Calculated properties

hexagonal GeYZn (P-6m2, #187) by DFT-r2SCAN => 4p orbital population per Ge atom (occupied states) 3.6, occupied Ge 4p band centre relative to EF -2.89 eV
rhombohedral CeNa3Sb3Se8 (R-3m, #166) by r2SCAN+rVV10 => 4p orbital population per Se atom (occupied states) 4.7, normalized first moment of the occupied Se 4p projected density of states about the VBM -2.12 eV
orthorhombic O6PaTlW (Imma, #74) by DFT-r2SCAN => 6s orbital population per Tl atom (occupied states) 1.9, normalized first moment of the occupied Tl 6s projected density of states about the VBM -3.47 eV, 6p orbital population per Tl atom (occupied states) 0.4, normalized first moment of the occupied Tl 6p projected density of states about the VBM -2.46 eV, 6d orbital population per Pa atom (occupied states) 1.6, normalized first moment of the occupied Pa 6d projected density of states about the VBM -3.18 eV
hexagonal Cl2HPa (P6_3/mmc, #194) by r2SCAN+rVV10 => 3p orbital population per Cl atom (occupied states) 5.2, occupied Cl 3p band centre relative to EF -6.00 eV
monoclinic BrCs4IO (P2_1/m, #11) by r2SCAN+rVV10 => 4p orbital population per Br atom (occupied states) 5.8, normalized first moment of the occupied Br 4p projected density of states about the VBM -2.83 eV
tetragonal PdTi2W (P4/mmm, #123) by DFT-r2SCAN => 3d orbital population per Ti atom (occupied states) 2.8, occupied Ti 3d band centre relative to EF -1.93 eV, 5d orbital population per W atom (occupied states) 5.2, occupied W 5d band centre relative to EF -1.97 eV, 4d orbital population per Pd atom (occupied states) 9.2, occupied Pd 4d band centre relative to EF -3.93 eV
KTl2In3Br6 (C2/m) by r2SCAN+rVV10 => 3p orbital population per K atom (occupied states) 6.0, normalized first moment of the occupied K 3p projected density of states about the VBM -13.05 eV, 6s orbital population per Tl atom (occupied states) 1.9, normalized first moment of the occupied Tl 6s projected density of states about the VBM -4.39 eV, 6p orbital population per Tl atom (occupied states) 0.9, 5s orbital population per In atom (occupied states) 1.9
Rb2PdIBr3 (Amm2) by r2SCAN+rVV10 => 4p orbital population per Br atom (occupied states) 5.5, normalized first moment of the occupied Br 4p projected density of states about the VBM -2.09 eV